DFT results

| compound | symmetry | case | method | result |
|---|---|---|---|---|
| (11-20) α-sodium cobalt oxide surface | - | 7.2 Å thick | PBE+U | computed electronic band gap 0.73 eV |
| (010) monoclinic Cd3SSeTe surface | Cm | 8.8 Å thick | HSE06 | IP 6.23 eV |
| cubic strontium titanate | Pm-3m | Ba at the Sr position, 1 out of 8 | SevenNet-0 (machine-learned potential) | substitutional energy 0.34 eV |
| cubic titanium carbide | - | neutral native C interstitial, simulation box of 32 atoms | PBE | D(E) averaged from about 0.4 eV below to about 0.4 eV above EF 0.183 states/eV per atom |